Formula & Space group & Case & Method & Remark & Result \\
\hline
SrCaSn2O6 & Pmc21 & (100) surface & r2SCAN & - & ionization energy 4.54 eV \\
Sr2PaP3 & C2/m & - & r2SCAN+rVV10 & - & bulk modulus 68 GPa \\
YCa4AsS4 & Immm, no. 71 & - & r2SCAN+rVV10 & - & density 3.23 g/cm³; energy above competing phases 60 meV/atom; cohesive energy 5.15 eV/atom \\
AlAgGe2P4 & I-42m, no. 121 & - & HSE06+D3 & - & formation energy -0.14 eV per atom \\
AlMoGe2 & P42nm, no. 102 & - & r2SCAN & - & formation energy 0.02 eV per atom \\
HfGe2N4(1 0 3) slab & P4122, no. 91 & - & r2SCAN & may be polar & surface energy 1.58 J/m² \\
Ga4CaO7 & C2/c, no. 15 & - & r2SCANh & - & static dielectric constant 9.6 \\
ZnK2Sb & R3m, no. 160 & - & r2SCAN, for the best-conducting or the mean polarisation & above a zero of ε1 at 0.82 eV that is too damped to count & energy of the lowest plasmon for the best-conducting or the mean polarisation 8.34 eV \\
Zr6MnFeCo9ZnSn6 & P1 & - & r2SCAN & - & density 8.00 g/cm³; energy above competing phases 137 meV/atom; cohesive energy 4.66 eV/atom; states at Fermi level 0.52 per eV per atom \\
Th4TiGe4MoN14 & Cm, no. 8 & - & HSE06 & - & calculated band gap 3.30 eV \\
Li2WMo3N6 & P63/mcm & - & r2SCAN & the magnetic order is undecided & largest atomic moment 0.58 μB; magnetisation 0.00 T; size of the spin polarisation at Fermi level 0.00 %; lead of parallel spins over the best other order -7.4 meV per magnetic atom \\
TaTiO4 & P21/c, no. 14 & - & r2SCAN+U, quasi-harmonic to first order & - & mean linear thermal expansion at 300 K by r2SCAN+U 3.7 10⁻⁶/K; mean linear thermal expansion from 300 to 1000 K by r2SCAN+U 4.8 10⁻⁶/K; mean Grüneisen parameter at 300 K by r2SCAN+U 0.91; thermal pressure coefficient at 300 K by r2SCAN+U 2.48 MPa/K \\
AgBS2 & I-42d, no. 122 & - & TASK & - & calculated excess of the least direct gap over the band gap in TASK 0.16 eV \\
Al4AgNa11F24 & R3, no. 146 & - & r2SCAN & without LO-TO splitting & highest zone-center phonon 624 cm⁻¹ \\
arsenic monoselenide (AsSe) & P21/c, no. 14 & carriers: electrons & HSE06 with spin-orbit coupling where it matters, over all directions & - & electron effective mass 0.37 electron masses \\
Hf2CN(1 0 0) slab & I41/amd, no. 141 & - & r2SCAN & - & surface energy 1.79 J/m² \\
TiOBrF(0 1 0) slab & Cmcm, no. 63 & - & r2SCAN+rVV10 & - & surface energy 0.11 J/m² \\
HfK2Te2Br & P-3m1, no. 164 & - & r2SCAN+rVV10, from the optical spectrum & - & plasma energy of the free electrons 2.63 eV \\
SnCuY & P63mc, no. 186 & - & r2SCAN & - & calculated band gap 0.00 eV \\
ScYLi2CO2 & R3m, no. 160 & - & r2SCAN & - & bulk modulus 125 GPa \\
HfAl2Ge & I4/mmm & (001) surface & r2SCAN & - & surface energy 1.28 J/m² \\
aluminium orthovanadate (AlVO4) & R-3, no. 148 & - & HSE06 & - & calculated least direct gap 4.55 eV \\
Ac2Ge2O7 & P212121 & - & r2SCAN & - & formation energy -2.81 eV per atom \\
Y2Mg17 & R-3m & - & r2SCAN & - & shear modulus 31 GPa; Young's modulus 73 GPa \\
scandium sesquitelluride (Sc2Te3) & Fddd, no. 70 & temperature: 600, bands: hse06, carriers: holes, doping: 19 & strained cells' stresses (r2SCAN) & - & longitudinal modulus, as AMSET was given it 74 GPa \\
V2PdRa2O8 & C2/m, no. 12 & - & r2SCAN & - & magnetic moment 0.00 μB per atom \\
HfZr3N4 & Pm-3m & - & linear response in r2SCAN & - & electron-phonon coupling λ 0.85 \\
Mo2Si & I4/mcm, no. 140 & - & r2SCAN & - & density 8.42 g/cm³; energy above competing phases 57 meV/atom; states at Fermi level 0.73 per eV per atom \\
FeSbTe & P21/c & (100) surface & r2SCAN & - & surface energy 0.46 J/m² \\
LiP3 & P1, no. 1 & - & r2SCAN & - & shear modulus 8 GPa; Young's modulus 20 GPa \\
Tl3AuZrHfLu2(0 0 1) slab & P4mm, no. 99 & - & r2SCAN & - & surface energy 1.29 J/m² \\
CdCs2GeS4 & Pca21, no. 29 & - & HSE06 & - & calculated band gap 3.24 eV \\